DFT results

Ba$_{2}$RhPdGa (P4/nmm, No. 129), $\mathrm{Rb_{Ba}}$ (10-fold site), 25% Rb
functional: r2SCAN
density of states within about 0.4 eV of the Fermi level: 0.431 states/eV per atom

TiSn3NbS10 (P3m1)
functional: rVV10
density of states within about 0.4 eV of the Fermi level: 0.265 states/eV per atom

Mg$_{2}$IrSi$_{2}$ (P4/mbm, No. 127), $\mathrm{V_{Si}}$[0], 40-atom cell
functional: LDA
density of states within about 0.4 eV of the Fermi level: 0.245 states/eV per atom

Fe$_{9}$Co$_{2}$Pt (P4/mmm, No. 123), $\mathrm{V_{Co}}$[0], 24-atom cell
functional: LDA
density of states within about 0.4 eV of the Fermi level: 0.966 states/eV per atom
spin polarisation near the Fermi level: -21.36 %
net spin moment of the cell: 52.11 μB
largest spin moment on one atom: 2.679 μB

Zr$_{4}$Co$_{7}$Ge$_{6}$ (Im$\bar{3}$m, No. 229)
functional: HSEsol
density of states within about 0.4 eV of the Fermi level: 0.428 states/eV per atom

ordered Hf$_{0.25}$Zr$_{0.75}$Bi (Pmmn, No. 59)
functional: vdW-DF-C09
density of states within about 0.4 eV of the Fermi level: 0.598 states/eV per atom

TaCuGe$_{2}$ (P4/nmm, No. 129), $\mathrm{Cu_{Ta}}$[0], 32-atom cell
functional: r2SCAN
density of states within about 0.4 eV of the Fermi level: 0.234 states/eV per atom

LaNi$_{2}$Ag$_{3}$ (P6/mmm, No. 191), $\mathrm{Mn_{Ni}}$, 1 in 12
functional: PBEsol
density of states within about 0.4 eV of the Fermi level: 0.548 states/eV per atom
spin polarisation near the Fermi level: -10.13 %
net spin moment of the cell: 4.024 μB
largest spin moment on one atom: 3.734 μB

Ba$_{2}$Pt$_{3}$ZnSi$_{4}$ (P$\bar{4}$m2, No. 115), $\mathrm{Zn_{Pt}}$[0] (5-fold site), 30-atom cell
functional: HSE06
density of states within about 0.4 eV of the Fermi level: 0.356 states/eV per atom

Ti8Si2C3N3 (P-3m1)
functional: HSE12s
density of states within about 0.4 eV of the Fermi level: 0.244 states/eV per atom

TiTaSe$_{4}$ (C2/m, No. 12)
functional: LDA
density of states within about 0.4 eV of the Fermi level: 0.421 states/eV per atom

W$_{2}$TiMoS$_{8}$ (P3m1, No. 156), $\mathrm{W_{Ti}}$[0], 48-atom cell
functional: r2SCAN+D3(BJ)
density of states within about 0.4 eV of the Fermi level: 0.168 states/eV per atom

Sc4Pt2AuAg (R-3m)
functional: r2SCAN
density of states within about 0.4 eV of the Fermi level: 0.658 states/eV per atom

Ti$_{2}$PtPd (Cmmm, No. 65)
functional: TM
density of states within about 0.4 eV of the Fermi level: 1.095 states/eV per atom

Pt$_{2}$NiAl$_{3}$ (R3m, No. 160)
functional: HSE06
density of states within about 0.4 eV of the Fermi level: 0.354 states/eV per atom

Sc$_{6}$SbAs$_{3}$S$_{2}$ (P$\bar{1}$, No. 2), $\mathrm{Y_{Sc}}$ (next to 3 As, 2 S and 1 Sb), 1 in 18
functional: r2SCAN
density of states within about 0.4 eV of the Fermi level: 0.324 states/eV per atom